According to PBE, a Bi_V center in monoclinic Hf2TiVN4 (No. 10) (1-in-4 replacement) (remark: doubtful) has a substitution energy of 6.68 eV.